Calculated properties

* initially bare TiN(100), then modified (N replaced by O: 2.8 per nm²), recoil ejection of O from the surface, kick along the outward normal to the O atom, which has 5 O-Ti bonds to the surface and lies 0.14 Å below the highest atom, 0.71 nm² cell at 0 K, one trajectory after a recoil of 9.485 eV: r2SCAN molecular dynamics atomic-sphere magnetic moment of the O at t = 49.74 fs 1.12 μB, atomic-sphere magnetic moment of the O at t = 62.43 fs 1.19 μB
* bare MgO(100), recoil ejection of O from the surface, kick along the outward normal to the O atom, which has 5 O-Mg bonds to the surface and is outermost, 1.41 nm² cell at 0 K, one trajectory after a recoil of 11.16 eV: r2SCAN molecular dynamics atomic-sphere magnetic moment of the O at t = 4.7 fs 0.00 μB, atomic-sphere magnetic moment of the O at t = 9.7 fs 0.00 μB, atomic-sphere magnetic moment of the O at t = 14.36 fs 0.00 μB, atomic-sphere magnetic moment of the O at t = 20.94 fs 0.49 μB, atomic-sphere magnetic moment of the O at t = 29.06 fs 0.68 μB, atomic-sphere magnetic moment of the O at t = 37.31 fs 0.77 μB
* rearranged form of amorphous SiO2 with OH, recoil ejection of O from the surface, kick along the outward normal to the O atom, which has 2 O-Si bonds to the surface and lies 1.59 Å below the highest atom, 1.45 nm² cell at 0 K, one trajectory after a recoil of 12.58 eV: r2SCAN molecular dynamics (remark: a learned potential made the glass) atomic-sphere magnetic moment of the O at t = 4.5 fs 0.00 μB, atomic-sphere magnetic moment of the O at t = 9.73 fs 0.00 μB, atomic-sphere magnetic moment of the O at t = 15.32 fs 0.44 μB, atomic-sphere magnetic moment of the O at t = 23.79 fs 1.20 μB, atomic-sphere magnetic moment of the O at t = 32.79 fs 1.33 μB, atomic-sphere magnetic moment of the O at t = 44.79 fs 1.43 μB